Computed values

Crystal	Symmetry	Case	Theory	Remark	Result
C54 TiGe2	Fddd	Hf substituting for Ti, 25% Hf	SCAN	-	electronic DOS in a window of about ±0.4 eV centered on the Fermi energy 0.349 states/eV per atom
triclinic Sn6Ge3Si5	#1	Bi substitutional on Sn (site 5 of 6), 1 in 12	PBEsol	doubtful	electronic DOS in a window of about ±0.4 eV centered on the Fermi energy 0.166 states/eV per atom
TaNb3As4P4	Cm	-	PBEsol	-	electronic DOS in a window of about ±0.4 eV centered on the Fermi energy 0.144 states/eV per atom; enthalpy of mixing ΔH_mix from the Cm end members NbAsP and TaAsP -4.187 meV per atom
tetragonal NiCo2S4	#141	neutral Ni-on-S antisite defect, 28-atom cell	PBEsol	-	electronic DOS in a window of about ±0.4 eV centered on the Fermi energy 0.683 states/eV per atom; spin polarization ratio near the Fermi energy -6.83 %
trigonal SnGe5	#156	neutral Sn-on-Ge antisite defect (site 2 of 5), 24-atom cell	PBE	-	electronic DOS in a window of about ±0.4 eV centered on the Fermi energy 0.085 states/eV per atom
tetragonal ordered Ta0.5Nb0.5C	#123	Ti substitutional on Ta, 25% Ti	SCAN	-	electronic DOS in a window of about ±0.4 eV centered on the Fermi energy 0.329 states/eV per atom
rock-salt ZrN	#225	-	revTPSS	-	electronic DOS in a window of about ±0.4 eV centered on the Fermi energy 0.308 states/eV per atom
Ta3Nb2C5	C2/m	neutral Ta-on-Nb antisite, 30-atom cell	LDA	-	electronic DOS in a window of about ±0.4 eV centered on the Fermi energy 0.328 states/eV per atom
LaZnO2	P4/mmm	-	r2SCAN	-	electronic DOS in a window of about ±0.4 eV centered on the Fermi energy 0.257 states/eV per atom
hexagonal EuCuAs	#194	-	LDA	doubtful	electronic DOS in a window of about ±0.4 eV centered on the Fermi energy 1.253 states/eV per atom; spin polarization ratio near the Fermi energy 76.13 %
CsCl-type CaHg	Pm-3m	-	r2SCAN	-	electronic DOS in a window of about ±0.4 eV centered on the Fermi energy 0.538 states/eV per atom
trigonal Co2NiSi6	#164	neutral missing Si atom (next to 4 Co), 36-atom cell	PBE	-	electronic DOS in a window of about ±0.4 eV centered on the Fermi energy 0.310 states/eV per atom